Computed values

orthorhombic Ba1 Ca1 K2 Sb2 (Pmc2_1) was studied in r2SCAN+rVV10, where its energy above the ground-state hull equals 0.0 meV per atom, its cohesive energy equals 2.99 eV atom⁻¹, its D_calc equals 3.59 g/cm3 and its formation energy per atom including spin-orbit coupling equals -1.012 eV atom⁻¹. cubic Fr2 H6 Ni1 (Fm-3m) was studied in r2SCAN with spin–orbit coupling, where its SOC-induced split-off energy of the valence band equals 0.094 eV, its spin-orbit-induced spin splitting in the valence band equals 0.00 meV, its α (VB spin splitting) equals 0.00 eV Å, its conduction-band spin splitting Δc equals 0.00 meV and its conduction-band spin-splitting constant α equals 0.00 eV Å. Within r²SCAN, Hf4FeP (P4/mcc) is found to have a formation energy of -0.5 eV atom⁻¹. orthorhombic Al1 Ce2 Ru2 (Cmce) was studied in r²SCAN, where its unsigned quadrupole coupling constant (QCC) of Al equals 13.0 MHz and its highest pure quadrupole resonance frequency of aluminum equals 3.49 MHz. Within r²SCAN, monoclinic As1 F6 K3 (P2_1/c) is found to have a b-axis hole effective mass of 6.7 m_e, a hole eff. mass (18° from ab-plane normal) of 9.9 m_e and an effective hole mass along a direction 18° from the a axis of 10 m_e. Within r2SCAN+rVV10, RbUI2Br8 (P-1) is found to have a formation energy of -1.1 eV atom⁻¹. Within r2SCAN shifted to the HSE06 gap, monoclinic Bi1 N1 O5 Sr1 (Cm) is found to have a static refractive index n(0) of 1.89, an ε_inf of 3.56, a refractive index at 589 nm of 1.94, a static electronic birefringence of 0.037, a birefringence Δn at 589 nm of 0.046 and a constringence of 24. orthorhombic As1 Mg5 Rh6 (Immm) was studied in r²SCAN, where its ε1 at 633 nm equals -4.2 and its imaginary dielectric function ε2(633 nm) equals 18. monoclinic Ni1 Rh1 S4 (P2_1/c) was studied in HSE, where its calculated E_gap equals 0.4 eV. tetragonal Ni2 Pt1 Rh1 (I4/mmm) was studied in r²SCAN, where its average Bader volume of Ni equals 10.1 Å^3, its average Bader volume of Rh equals 14.2 Å^3 and its average Bader volume of Pt equals 16.6 Å^3. Within r²SCAN, tetragonal Ba2 Ga7 Zn1 (P-4m2) is found to have an ε2^inter(0.5 eV) of 74, an ε2^inter(0.75 eV) of 36, an ε2^inter(1 eV) of 25, an ε2^inter(1.25 eV) of 20, an ε2^inter(1.5 eV) of 20 and an ε2^inter(2 eV) of 28. rhombohedral Ni1 O12 P3 Sr1 Ti1 (R3) was studied in r2SCAN+U, where its effective density of states in the valence band at 300 K equals 4e+20 cm⁻³, its spacing between the uppermost valence band and the next one of like spin equals 0.00 eV and its energy spacing ΔE between the α- and β-spin valence-band tops equals 0.21 eV.